First-principles data

DFT (r2SCAN) predicts that YAuOSe in Cmme has an electron effective mass m* of 0.74 m0.
PET-OMat-S (machine-learned potential) predicts that BeHg₃S₄ in I-42m has a bulk modulus B0 of 58 GPa.
DFT (r2SCAN) predicts that Zn7Se6Te in R3m has a directionally averaged hole effective mass (harmonic mean) of 0.330 m0.
DFT (PBEsol) gives Hf2NbCN2 in I4mm an enthalpy of formation of -1.40 eV per atom.
OFR2 predicts that HfNb₃C₄ in Pm-3m has an average volume per atom of 11.4 Å³/atom.
DFT (LDA) gives CrMoSi₄C₆ in P3m1 (remark: doubtful: it includes the strain energy of another functional's geometry) an enthalpy of formation of 0.11 eV per atom.
DFT (r2SCAN) gives La₂Zn₂AsSbO₂ in P4mm an electron effective mass m* of 0.20 m0.
GFN1-xTB (tight binding) gives SiGe in Imm2 (-0.8% biaxial strain in the (001) plane) an average volume per atom of 24.1 Å³/atom.